First-principles data

Formula & Space group & Theory & Result \\
\hline
PtTh & #63 & PBEsol & volumetric mass density 14.85 g/cc; density of states at the Fermi energy 0.66 per eV per atom \\
Ce2N2Te & #164 & r2SCAN & volumetric mass density 7.10 g/cc; energy relative to the most stable decomposition products 75 meV atom⁻¹; cohesive energy of the solid 5.68 eV per atom \\
TaCsF6 & #205 & r2SCAN & volumetric mass density 4.63 g/cc; energy relative to the most stable decomposition products 27 meV atom⁻¹; cohesive energy of the solid 5.25 eV per atom \\
TaTiH4 & #156 & r2SCAN & volumetric mass density 8.53 g/cc; energy relative to the most stable decomposition products 61 meV atom⁻¹; cohesive energy of the solid 3.95 eV per atom; density of states at the Fermi energy 0.29 per eV per atom \\